When Pt₂GeSi (space group Pmc2₁, orthorhombic) is calculated with PBE, the unit-cell parameter a is 3.690 angstrom, the unit-cell parameter b is 6.102 angstrom, the length of lattice vector c is 5.741 angstrom, the density is 12.61 g/cm^3, the ⟨d_NN⟩ is 2.449 angstrom and the min. Si–1NN distance is 2.404 angstrom.
When TiNbSi2 (space group Immm) (+1% biaxial strain in the (001) plane) is calculated with PBEsol, the unit-cell parameter a is 3.572 angstrom, the unit-cell parameter b is 4.519 angstrom, the length of lattice vector c is 7.430 angstrom, the density is 5.453 g/cm^3, the ⟨d_NN⟩ is 2.564 angstrom and the min. Si–1NN distance is 2.552 angstrom.
When FeCoB (space group Amm2, orthorhombic) (-1.5% [100] uniaxial strain) is calculated with PBE, the unit-cell parameter a is 6.990 angstrom, the unit-cell parameter b is 4.256 angstrom, the length of lattice vector c is 7.098 angstrom, the density is 7.900 g/cm^3, the ⟨d_NN⟩ is 2.087 angstrom and the min. Fe–1NN distance is 2.150 angstrom.
We ran PBEsol on MoRu (space group P6̄m2, hexagonal) ((0001) in-plane biaxial strain of +1.2%) and found that its unit-cell parameter a is 2.772 angstrom, its length of lattice vector c is 4.367 angstrom, its density is 11.26 g/cm^3, its ⟨d_NN⟩ is 2.707 angstrom, its min. Ru–1NN distance is 2.707 angstrom and its maximum first-shell bond length around ruthenium is 2.772 angstrom.
When In3Ga4P7 (space group R3m) (-3% biaxial strain in the (0001) plane) is calculated with PBEsol, the unit-cell parameter a is 3.856 angstrom, the length of lattice vector c is 69.60 angstrom, the density is 4.670 g/cm^3, the ⟨d_NN⟩ is 2.379 angstrom, the min. P–1NN distance is 2.336 angstrom and the maximum first-shell bond length around phosphorus is 2.530 angstrom.
When WMoO₆ (space group P4/mmm, tetragonal) (at 6 GPa) is calculated with PBE, the unit-cell parameter a is 5.366 angstrom, the length of lattice vector c is 3.794 angstrom, the density is 5.713 g/cm^3, the ⟨d_NN⟩ is 1.894 angstrom, the min. W–1NN distance is 1.897 angstrom and the maximum first-shell bond length around tungsten is 1.902 angstrom.
When Rb₃AuO₂ (space group R3̄c, rhombohedral) is calculated with PBE, the unit-cell parameter a is 8.344 angstrom, the length of lattice vector c is 15.71 angstrom, the density is 5.106 g/cm^3 and the ⟨d_NN⟩ is 2.459 angstrom.
We ran PBE on Hf₂ZrTiN₄ (space group Cm, monoclinic) ((001) in-plane biaxial strain of +0.8%) and found that its unit-cell parameter a is 10.61 angstrom, its unit-cell parameter b is 3.206 angstrom, its length of lattice vector c is 5.487 angstrom, its density is 9.973 g/cm^3, its ⟨d_NN⟩ is 2.225 angstrom and its min. Zr–1NN distance is 2.239 angstrom.